First-principles data

DFT-r2SCAN gives a Zn atom (bonded to 4 O; 3.96 Å from the defect) at interstitial H (charge +1; as a hydroxyl; nearest metals In at 2.7 Å, In at 2.8 Å, Zn at 2.8 Å, Zn at 2.8 Å and Ga at 3.1 Å) in In-Ga-Zn oxide (amorphous, 2:1:3 metal atomic ratio) (remark: not checked against measurements; a learned potential made the glass; includes a lasting rearrangement of the glass; without the cell's charged background, about 0.2 eV higher per unit of positive charge; with the core hole its sign may differ) a Zn 1s BE shift (initial state only) vs. mean Zn BE of the defect-free film of -0.58 eV and an initial-state Zn 1s core-level binding energy shift relative to the same atom in the defect-free structure of -0.03 eV.
DFT-HSE06 predicts that an O vacancy with added H and F near the interface of amorphous Al2O3 on amorphous SiO2 (0.6 Å into the amorphous Al2O3 from interface 1) (remark: one site in one model; includes a wider rearrangement of the stack; not checked against measurements) has a reaction energy of passivation referenced to H2 and F2 molecules (exothermic < 0), Fermi level at amorphous Al2O3 mid-gap of -5.38 eV and a HF-based passivation reaction energy (negative if exothermic), Fermi energy at mid-gap of amorphous Al2O3 of -2.47 eV.
RPBE//rev-vdW-DF2 gives the elementary step CH3* → CH2* + H* on the Al/Cu-terminated η2-CuAl(001) surface, with cell axes ordered b < c < a an E_TS − E_IS, with the adsorbed reactant as initial state of 1.88 eV.
DFT-r2SCAN gives a substitutional K atom (K(Si)) in Si (neutral defect with 1 unpaired electron, potassium relaxed off-center) an off-center displacement of K of 1.00 angstrom.
HSE06-D3(BJ)//r2SCAN+rVV10 predicts that the reaction O-H* + GaMe3 → O-GaMe2* + CH4 (first ligand exchange) on hydroxylated monoclinic HfO2(-111), with 2.3 terminal OH, 2.3 bridging OH and 2.3 H2O per nm² (1.31 nm² cell) (remark: not checked against measurements; other bonds change too) has a reactant adsorption energy (negative if bound) of -1.11 eV.
LAK on r2SCAN geometries gives Be-substituted InSb (F-43m, 6.25% Be occupancy on the In site, 9.0×10²⁰ cm⁻³) (periodically arranged neutral impurities, cell dimensions from r2SCAN+rVV10 for the undoped crystal, no spin-orbit interaction) (remark: the same calculation in HSE06 missed its lab check) a theoretical E_g(charged) − E_g(neutral) for the undoped host with as many holes in jellium of -0.004 eV, an absorption-edge blueshift for the pristine host with as many holes and a uniform compensating background of 0.595 eV, a m*_h,opt of the undoped host at matched carrier density with jellium compensation of 0.408 m_0 and a ħω_p (unscreened, undoped host with jellium background, equal hole density) of 1.75 eV.
PBEsol on HSE06 geometries predicts that Tc on the In site (Tc(In)) in cubic In2O3 (charge +2, spin 1, on the In site with 6 O at a mean 2.19 Å, about C2 symmetry, nucleus: In with 6 O at 2.12 to 2.31 Å, 3.38 Å from the atom with the most spin, mean of 2 alike) has an e²Qq/h of ¹¹⁵In of 127 MHz and a site spin magnetisation (Voronoi-cell integration) of 0.014 electrons.
DFT-r2SCAN predicts that Zn on Hf's site near the interface of amorphous HfO2 on amorphous InGa3Zn2O8 (5.6 Å into the amorphous HfO2 from interface 2, at a site bonded to 7 O) (remark: one site in one model; a metastable level in HSE06; the glass itself may hold the carrier; includes a wider rearrangement of the stack; involves a charge at which the stack's own anions bond to each other; not converged with the cell's size; the same calculation in HSE06 missed its lab check) has a 0/-1 trap level above the valence band edge of amorphous InGa3Zn2O8 of 0.42 eV.
DFT-r2SCAN predicts that I trapped at a vacancy of Al in TiAl3 (I4/mmm) (most stable Al vacancy site, I with 4 Ti and 8 Al neighbors) has a net Bader charge of iodine of -1.26 e and a Bader atomic volume of iodine of 27.2 Å³.
r2SCAN+rVV10 on r2SCAN geometries gives cleavage on the (11-20) plane of Zn (P63/mmc) (cut between atomic planes 1.30 Å apart) (remark: not checked against measurements; may depend on the slab's thickness) a relaxed work of separation W_sep in the 1×1 surface cell (both surfaces combined) of 2.49 J m⁻².
DD-RSH-CAM gives interstitial Cu (Cu(i)) in zircon-type HfSiO4 (remark: a lower state may be missing; the carriers may be the host's own; less sure for a partly filled d or f shell; this method missed its lab check) an E(2+/+) - E_VBM of 4.11 eV, an E_CBM - E(2+/+) of 4.78 eV, an E(+/−) - E_VBM of 7.18 eV and an E_CBM - E(+/−) of 1.72 eV.
HSE06 on r2SCAN geometries gives an O atom (bonded to 1 In and 2 Ga; 2.71 Å from the defect) at an O vacancy (charge +2; the missing O was bonded to 2 In, 1 Ga and 1 Zn; nearest metals In at 2.3 Å, In at 2.5 Å, Ga at 2.5 Å, Zn at 2.5 Å and In at 3.3 Å) in In-Ga-Zn oxide (amorphous, 1:2:1 metal atomic ratio) (remark: such values missed their lab check; a learned potential made the glass) a ¹⁷O quadrupolar coupling constant C_Q of 6.00 MHz.
HSE06 on r2SCAN geometries gives an O atom (bonded to 2 In and 1 Zn; to 3 In and 1 Zn without the defect; 2.91 Å from the defect) at an O vacancy holding two H (charge +2; as one H on metal and a hydroxyl; the missing O was bonded to 1 In and 3 Zn; nearest metals In at 1.9 Å, Zn at 2.2 Å, Zn at 2.2 Å, Zn at 2.3 Å and In at 3.3 Å) in amorphous In-Zn-O with In:Zn = 1:3 (remark: such values missed their lab check; a learned potential made the glass) a ¹⁷O quadrupolar coupling constant C_Q of -2.57 MHz.
HSE06 ΔSCF on r2SCAN geometries gives F on O's site next to a vacancy of O in alpha-quartz GeO2 (P3121) (charge -1, atom: F with 2 Ge at 2.05 to 2.07 Å and 2 O at 2.65 to 2.66 Å, part of the defect) (remark: such values missed their lab check, which had only other elements) a F 1s core-level binding energy shift relative to substitutional F on the O site in charge state +1 of -4.47 eV.
DFT-HSE06 gives an O–Ca defect pair (O(N)–Ca(Al)) in AlN (charge +1, spin 1/2, about C1 symmetry, nucleus: Al with 4 N at 1.86 to 1.94 Å, 1.94 Å from the atom with the most spin) (remark: the isotropic part lacks core polarization) an isotropic hyperfine parameter a for ²⁷Al of -21.8 MHz and a b(²⁷Al) = (A_∥ − A_iso)/2 of 1.04 MHz.
DFT-HSE06 gives missing O atom with 2 F atoms added, near the boundary of amorphous La2O3 on amorphous HfO2 (d_int = 0.5 Å (in a-HfO2, from interface #1)) (remark: one site in one model; its depth differs with its charge) a M_tot (spin) for charge state +3 of 1 μB and a largest Hirshfeld-projected spin on any one atom, an O atom, charge state +3 of 0.47 μB.